We ran DD-RSH-CAM on Fe_Al in ordered In₀.₁₂₅Al₀.₈₇₅N in Cm, no. 8 (chemically ordered alloy, 2a site, 4 N neighbors, mean bond length 1.91 Å) (remark: this method missed its lab check on levels) and found that its free-to-bound emission linewidth at 300 K (hole capture in charge state -1) is 0.62 eV. We ran HSE06 on Ni on Zn's site in ZnTe in F-43m (remark: this method missed its lab check on levels) and found that its emission linewidth at 300 K for electron capture by the 0 charge state is 0.23 eV. We ran HSE06 on Cr_Ge in hexagonal germanium oxide (remark: this method missed its lab check on levels) and found that its emission linewidth at 300 K for electron capture by the +1 charge state is 0.81 eV. We ran DD-RSH-CAM on Re_C in 3C-silicon carbide and found that its emission linewidth at 300 K for electron capture by the +2 charge state is 0.37 eV. When Mn_Si in alpha-silicon nitride (Wyckoff position 6c, coordinated by 4 N at an average distance of 1.74 Å) is calculated with HSE06 (remark: this method missed its lab check on levels), the free-to-bound emission linewidth at 300 K (hole capture in charge state -2) is 0.69 eV. When Zn_Al in sapphire (aluminium oxide) is calculated with DD-RSH-CAM (remark: a lower state may be missing; this method missed its lab check on levels), the emission linewidth at 300 K for electron capture by the 0 charge state is 0.87 eV. We ran DD-RSH-CAM on interstitial Mo in diamond-cubic Ge in Fd-3m (remark: an unsure finite-size correction; a lower state may be missing; this method missed its lab check on levels) and found that its emission linewidth at 300 K for electron capture by the +1 charge state is 0.16 eV. We ran HSE06 on Ir_Ti in anatase titania and found that its emission linewidth at 300 K for electron capture by the +2 charge state is 0.61 eV. When W_Li in trigonal LN is calculated with HSE06 (remark: an unsure finite-size correction), the free-to-bound emission linewidth at 300 K (hole capture in charge state +4) is 0.79 eV. We ran HSE06 on Clᵢ in cubic diamond (carbon) (remark: a lower state may be missing; this method missed its lab check on levels) and found that its free-to-bound emission linewidth at 300 K (hole capture in charge state -1) is 0.35 eV. We ran HSE06 on Ti_Al in w-aluminum nitride (remark: this method missed its lab check on levels) and found that its free-to-bound emission linewidth at 300 K (hole capture in charge state 0) is 0.65 eV. When Sb_S in zinc-blende cadmium(II) sulfide in F4̄3m, no. 216 is calculated with HSE06 (remark: not checked against measurements), the emission linewidth at 300 K for electron capture by the 0 charge state is 0.36 eV.